First-principles data

r2SCAN+rVV10 predicts that LiIn3Ta2O6 (P6_3/mcm) has a magnetic moment of 0.00 μB/atom.

optB86b-vdW predicts that Rb6O (C2/m) has a magnetic moment of 0.00 μB/atom.

r2SCAN gives RbAlGeSiO6 (I4_1/a) a magnetic moment of 0.00 μB/atom.

r2SCAN gives Pa2BeB10 (I4/mmm) a magnetic moment of 0.00 μB/atom.

r2SCAN gives TiFe4Co2Al2Si3 (P-3m1) a magnetic moment of 0.00 μB/atom.

r2SCAN+rVV10 gives K2ZnV2O7 (P4_2/mnm) a magnetic moment of 0.00 μB/atom.

r2SCAN+U predicts that ZnCoO2 (Pmc2_1) has a magnetic moment of 0.00 μB/atom.

r2SCAN predicts that CoAl5Te3O18 (P4_2nm) has a magnetic moment of 0.00 μB/atom.

r2SCAN gives Zn3SnSb4 (I-42m) a magnetic moment of 0.00 μB/atom.

r2SCAN gives γ2-Mn5Al8 a magnetic moment of 0.00 μB/atom.

r2SCAN+U predicts that ilmenite-type CuVO3 (R-3) has a magnetic moment of 0.00 μB/atom.

r2SCAN+rVV10 gives K2Al4GeSiAs2 (P3m1) a magnetic moment of 0.00 μB/atom.

HSEsol predicts that LaMg3Sb3 (Pnma) has a magnetic moment of 0.00 μB/atom.

r2SCAN+rVV10 predicts that LiPtSbS2 (Pca2_1) has a magnetic moment of 0.00 μB/atom.

r2SCAN+rVV10 predicts that La3Al2O7 (I4/mmm) has a magnetic moment of 0.00 μB/atom.

HSE06 gives CsNbO3 (cesium niobate) (R-3) a magnetic moment of 0.00 μB/atom.

r2SCAN+rVV10 predicts that DySb3Se6 (P2_1/m) (remark: 4f moments left out) has a magnetic moment of 0.00 μB/atom.

r2SCAN+rVV10 gives RbNbSe2 (P6_3/mmc) a magnetic moment of 0.00 μB/atom.

r2SCAN+D4 gives ZnAs2Cl2 (R-3m) a magnetic moment of 0.00 μB/atom.

r2SCAN+rVV10 predicts that In7AlAs8 (F-43m) has a magnetic moment of 0.00 μB/atom.

rev-vdW-DF2 predicts that HfSe2 (R-3m) has a magnetic moment of 0.00 μB/atom.

r2SCAN gives TaFeB3 (Cmcm) a magnetic moment of 0.00 μB/atom.

r2SCAN+U predicts that tetragonal scheelite BVO has a magnetic moment of 0.00 μB/atom.

r2SCAN gives KTlTa2O6 (Fm-3m) a magnetic moment of 0.00 μB/atom.

r2SCAN predicts that Ba2YMgSb3 (P63/mmc) has a magnetic moment of 0.00 μB/atom.

r2SCAN predicts that Pt13Ag3 (P-6m2) has a magnetic moment of 0.00 μB/atom.

r2SCAN predicts that Rb4SnO4 (P2_1/c) has a magnetic moment of 0.00 μB/atom.

r2SCAN predicts that Cu2Sc2O2SeS (P4mm) has a magnetic moment of 0.00 μB/atom.

r2SCAN+rVV10 gives Al3Si10P3 (Pmm2) a magnetic moment of 0.00 μB/atom.

r2SCAN gives chalcopyrite TlAgS2 a magnetic moment of 0.00 μB/atom.

HSE06 predicts that CdZnSe2 (P-4m2) has a magnetic moment of 0.00 μB/atom.

r2SCAN+rVV10 gives In4S5 (C2/m) a magnetic moment of 0.00 μB/atom.